Within r2SCAN+rVV10 and r2SCAN, orthorhombic CsSmGeS4 [P2_12_12_1] is found to have a strongest Raman line of 378 cm-1, a strongest Raman line percent of area of 28, a strongest Raman line efficiency of 530 ×10⁻⁹ per cm per sr, a total Raman efficiency of 1900 ×10⁻⁹ per cm per sr and a mean electronic permittivity of 4.52.
Within r2SCAN+rVV10 and r2SCAN, tetragonal La5InSe8 [I-4] is found to have a strongest Raman line of 120 cm-1, a strongest Raman line percent of area of 19, a strongest Raman line efficiency of 1900 ×10⁻⁹ per cm per sr, a total Raman efficiency of 9800 ×10⁻⁹ per cm per sr and a mean electronic permittivity of 9.42.
Within r2SCAN, orthorhombic InNbO4 [Pnc2] is found to have a strongest Raman line of 411 cm-1, a strongest Raman line percent of area of 23, a strongest Raman line efficiency of 300 ×10⁻⁹ per cm per sr, a total Raman efficiency of 1300 ×10⁻⁹ per cm per sr and a mean electronic permittivity of 4.82.
tetragonal CdBeSe2 [I-42d] was studied in r2SCAN, where its strongest Raman line equals 180 cm-1, its strongest Raman line percent of area equals 37, its strongest Raman line efficiency equals 620 ×10⁻⁹ per cm per sr, its total Raman efficiency equals 1700 ×10⁻⁹ per cm per sr and its mean electronic permittivity equals 6.14.
Within r2SCAN, monoclinic InV3O9 [C2/c] is found to have a strongest Raman line of 1007 cm-1, a strongest Raman line percent of area of 30, a strongest Raman line efficiency of 330 ×10⁻⁹ per cm per sr, a total Raman efficiency of 1100 ×10⁻⁹ per cm per sr and a mean electronic permittivity of 3.55.
plumboselite (Pb3O2(SeO3)) was studied in r2SCAN+rVV10 and r2SCAN, where its strongest Raman line equals 145 cm-1, its strongest Raman line percent of area equals 25, its strongest Raman line efficiency equals 510 ×10⁻⁹ per cm per sr, its total Raman efficiency equals 2000 ×10⁻⁹ per cm per sr and its mean electronic permittivity equals 5.04.
tetragonal Na5Sm4Si4O16F [I-4] was studied in r2SCAN, where its strongest Raman line equals 843 cm-1, its strongest Raman line percent of area equals 21, its strongest Raman line efficiency equals 28 ×10⁻⁹ per cm per sr, its total Raman efficiency equals 130 ×10⁻⁹ per cm per sr and its mean electronic permittivity equals 2.99.
Within r2SCAN, rhombohedral Cu3TaTeSe3 [R3m] is found to have a strongest Raman line of 216 cm-1, a strongest Raman line percent of area of 37, a strongest Raman line efficiency of 2300 ×10⁻⁹ per cm per sr, a total Raman efficiency of 6100 ×10⁻⁹ per cm per sr and a mean electronic permittivity of 7.04.